Computed values

HSE06 gives S on O's site in α-quartz GeO2 (space group P3121) (net spin 1 μB at charge +1 and 0 μB at charge 0) (remark: the same atoms are lower as another defect; such energies were too low in their lab check) an E$_{em}$ for electron capture at q = +1 (vertical, if radiative) of 2.99 eV, a vertical absorption energy for exciting an electron from the defect at charge 0 to the conduction band of 4.94 eV, a vertical PL energy, valence band hole captured by the defect at q = 0 of 0.64 eV and a vertical photoionization energy for hole emission from charge state +1 of 2.59 eV.
RPBE predicts that a single Ge atom adsorbed on Ni(100) has a nearest-neighbour distance to Ni at the saddle point for the most facile hop of 2.28 Å, a vertical distance above the clean surface's outermost atom at the saddle of the minimum-barrier hop of 1.88 Å, a q$_{Bader}$(TS), lowest-barrier hop of 0.26 e and an absolute Hirshfeld spin moment of the adatom at the saddle point of the easiest hop of 0.12 μB.
HSE06 predicts that the N-Fe pair (N$_{\mathrm{O}}$–Fe$_{\mathrm{Ga}}$) in beta-Ga$_2$O$_3$ (space group C2/m, No. 12) (charge +1, spin 5/2, on the Ga site with 6 O at a mean 2.00 Å and the O site with 3 Ga at a mean 1.87 Å, about Cs symmetry, nucleus: N with 1 O at 1.51 Å, 2 Ga at 1.96 Å and 1 Fe at 2.09 Å, part of the defect, 2.09 Å from the atom with the most spin) has a ¹⁴N A-tensor eigenvalue of smallest magnitude of 7.12 MHz, a ¹⁴N HFC principal value A$_{ii}$ (second largest in magnitude) of 7.64 MHz, a ¹⁴N hyperfine A-tensor eigenvalue with the largest absolute value of 11.4 MHz and a part of the ¹⁴N hyperfine constant a$_{iso}$ due to core-electron spin polarization of -0.92 MHz.
B2GP-PLYP-D3(BJ)//ωB97X-D3(BJ) gives the gas-phase dissociative ionization e⁻ + ScCp2H → ScCp2 + H⁺ + 2 e⁻ (remark: not checked against measurements) a thermodynamic threshold energy at 0 K of 16.50 eV.